DFT results

Within MGGAC, BaFeNbO6Pb (space group F-43m) (remark: doubtful) is found to have a conduction-band effective mass of 0.79 mₑ.